First-principles data

compound, symmetry, case, functional, remark, result, experimental value
Ag2 Mg3 S4, "P-43m, No. 215", -, PBE+D3(BJ), -, directionally averaged hole effective mass (harmonic mean) 0.355 m₀; Hill-averaged shear modulus GH 11.66 GPa; VRH Young's modulus 32.61 GPa; C11 71.46 GPa; C12 44.69 GPa, -
Mo2 S3 Se1, "P3m1, No. 156", sheared by +2.4% between the [11-20] and [0001] axes, GFN1-xTB (tight binding), doubtful: it relaxed to a cell whose proportions differ from the given one's by over 8%, directionally averaged hole effective mass (harmonic mean) 1.211 m₀; E_strain 0.214 meV atom⁻¹; shear stress σs 0.152 GPa, -
Br3 Ca2 Cl1, "Pm, No. 6", -, revTPSS, doubtful, directionally averaged hole effective mass (harmonic mean) 1.521 m₀, -
Ba2 O6 Ti1 Zr1, "P4/mmm, No. 123", -, SCAN, -, directionally averaged hole effective mass (harmonic mean) 1.351 m₀, -
cubic perovskite barium titanate, -, -, TPSS, doubtful, directionally averaged hole effective mass (harmonic mean) 1.157 m₀, -
ScIn2GaO6, R3, +2% uniaxial strain along [1-100], DFT (PBE), doubtful, directionally averaged hole effective mass (harmonic mean) 1.978 m₀, -
PbCl2 (lead chloride), -, 2D sheet, DFT-LDA, -, directionally averaged hole effective mass (harmonic mean) 1.828 m₀; mean in-plane stiffness (2D Young's modulus) 15.48 N/m, -
H2TaNbO6, C2/c, -, PW91, -, directionally averaged hole effective mass (harmonic mean) 1.855 m₀, -
Cr1 Mo1 S4, "P-6m2, No. 187", (0001) plane strained biaxially by -1.2%, PBE+D3(BJ), -, directionally averaged hole effective mass (harmonic mean) 1.175 m₀; E_strain 4.137 meV atom⁻¹; half-trace of the in-plane stress tensor (compression negative) -3.420 GPa, -
S1 Se1 Te1 Zn3, "P3m1, No. 156", (0001) plane strained biaxially by -0.75%, GLLB-SC, -, directionally averaged hole effective mass (harmonic mean) 0.267 m₀, -
Al2AsSb, P3m1, -, PW91, -, directionally averaged hole effective mass (harmonic mean) 0.233 m₀, -
Se1 Te3 Zn4, "P-43m, No. 215", -, DFT (r2SCAN), -, directionally averaged hole effective mass (harmonic mean) 0.234 m₀, -
ottemannite tin sesquisulfide, -, "biaxially strained by +3% in the (010) plane, cell otherwise fixed", rVV10, -, directionally averaged hole effective mass (harmonic mean) 0.856 m₀; E_strain 7.430 meV atom⁻¹; half-trace of the in-plane stress tensor (compression negative) 1.429 GPa, -
Pb2 S1 Se1, "P-3m1, No. 164", -, DFT-LDA, -, directionally averaged hole effective mass (harmonic mean) 0.245 m₀, -
N5 Nb3, "Cmcm, No. 63", +2.4% [100] uniaxial strain, DFT (PBE), -, directionally averaged hole effective mass (harmonic mean) 0.617 m₀; E_strain 4.892 meV atom⁻¹; tension-positive uniaxial stress 5.218 GPa, -
Ge3 Se4 Sn1, -, "2D sheet, under an in-plane biaxial strain of +1.6%", rSCAN, doubtful: it relaxed to a cell whose proportions differ from the given one's by over 8%, directionally averaged hole effective mass (harmonic mean) 0.430 m₀; E_strain 2.930 meV atom⁻¹; mean in-plane 2D stress (positive = tensile) 0.690 N/m, -
W4Se7Te, P3m1, "-4.5% biaxial strain in the (0001) plane, other dimensions held", PBE+D3(BJ), -, directionally averaged hole effective mass (harmonic mean) 0.631 m₀; E_strain 66.48 meV atom⁻¹; half-trace of the in-plane stress tensor (compression negative) -12.79 GPa, -
wurtzite SiGe, -, -, DFT (PBE), -, directionally averaged hole effective mass (harmonic mean) 0.150 m₀, -
Al3NPAs, Imm2, -, DFT (r2SCAN), doubtful, directionally averaged hole effective mass (harmonic mean) 0.371 m₀, -
InS, P63mc, -, PBE+D3(BJ), -, directionally averaged hole effective mass (harmonic mean) 0.250 m₀, -
Ge1 S2 Sn1, "R3m, No. 160", -, GLLB-SC, -, directionally averaged hole effective mass (harmonic mean) 0.225 m₀, -
Al1 Bi3 O6, "R3, No. 146", -, DFT (PBE), -, directionally averaged hole effective mass (harmonic mean) 1.586 m₀, -
O4 Si1 Sn1, "F222, No. 22", -, PBE+D3(BJ), doubtful, directionally averaged hole effective mass (harmonic mean) 2.174 m₀, -
As4 Ga5 P1, "Cm, No. 8", -, PBEsol+D3(BJ), -, directionally averaged hole effective mass (harmonic mean) 0.110 m₀, -
W3MoSe8, Imm2, -, TPSS, -, directionally averaged hole effective mass (harmonic mean) 0.853 m₀, -
Sn2SSe3, C2/m, -, PBE+D3(BJ), doubtful, directionally averaged hole effective mass (harmonic mean) 0.781 m₀, -
Lu1 O3 Y1, "P3m1, No. 156", -, BLYP, -, directionally averaged hole effective mass (harmonic mean) 0.904 m₀, -
Mo1 O9 Te2, "P-3m1, No. 164", 9 GPa, DFT (PBE), doubtful, directionally averaged hole effective mass (harmonic mean) 1.297 m₀, -
PbSe (lead selenide), "P6_3/mmc, No. 194", -, DFT (PBEsol), -, directionally averaged hole effective mass (harmonic mean) 0.249 m₀, PbSe (Fm-3m): hole mass = 0.34 m_e (weighted average)
Al1 As2 In3 Sb2, "C2, No. 5", -, DFT (r2SCAN), -, directionally averaged hole effective mass (harmonic mean) 0.084 m₀, -
Al2 Ga1 In1 N4, "Pm, No. 6", (010) plane strained biaxially by +1.5%, DFT (PBEsol), -, directionally averaged hole effective mass (harmonic mean) 0.491 m₀; E_strain 5.826 meV atom⁻¹; half-trace of the in-plane stress tensor (compression negative) 5.325 GPa, -
LiMnAsO4, Pnma, +0.5% uniaxial strain along [001], DFT (PBE), not the ground state, directionally averaged hole effective mass (harmonic mean) 2.219 m₀; maximum site-projected spin moment 4.138 μ_B; E_strain 0.122 meV atom⁻¹; tension-positive uniaxial stress 0.651 GPa, -